Within N12, Cu<sub>2</sub>CdTiTe<sub>4</sub> (space group I-42m) is found to have a volume of 28 Å³ per atom. Pb<sub>2</sub>CaNAs (space group P4/mmm) was studied in BEEF-vdW, where its volume equals 25 Å³ per atom. Within r²SCAN, Si<sub>3</sub>As<sub>4</sub> (space group P-43m) is found to have a volume of 22 Å³ per atom. Within rVV10, Pb<sub>4</sub>H<sub>6</sub>Cl<sub>10</sub>Si<sub>4</sub> (space group P-1) is found to have a volume of 25 Å³ per atom. TiCo3Ni2 (space group Amm2) was studied in r²SCAN (remark: doubtful), where its volume equals 11 Å³ per atom. Pt<sub>2</sub>Pd<sub>2</sub>Fe<sub>5</sub> (space group C2/m) was studied in GGA-PBEsol, where its volume equals 13 Å³ per atom. Within GGA-PBEsol, Ag<sub>3</sub>AuIn<sub>8</sub> (space group P422) is found to have a volume of 22 Å³ per atom. Within r²SCAN, K<sub>2</sub>BaIrO<sub>4</sub> (space group I-4m2) is found to have a volume of 18 Å³ per atom. Within GGA-PBEsol, TiCoSi (space group Pnma) (-1% uniaxial strain parallel to [100]) is found to have a volume of 13 Å³ per atom. Within PET-OMAD-S (machine-learned potential), Hg<sub>2</sub>ZnSb<sub>2</sub> (space group P3m1) is found to have a volume of 25 Å³ per atom. Na2UF8 (space group I4/mmm) was studied in r2SCAN+D3(BJ)+SOC, where its volume equals 14 Å³ per atom. Ba<sub>2</sub>HfSTe<sub>2</sub>Se (space group Immm) was studied in GGA-PBEsol, where its volume equals 31 Å³ per atom. Within optPBE-vdW, PrFe<sub>2</sub>C<sub>2</sub> (space group I4/mmm) (remark: doubtful) is found to have a volume of 12 Å³ per atom. InAl5P2As4 (space group Cm) was studied in r²SCAN, where its volume equals 23 Å³ per atom. Y<sub>2</sub>Pt<sub>3</sub>Pd<sub>3</sub> (space group Pmmm) was studied in LAK, where its volume equals 18 Å³ per atom. HfCr<sub>3</sub>Al<sub>2</sub>C<sub>2</sub> (space group P3m1) was studied in HSE, where its volume equals 12 Å³ per atom.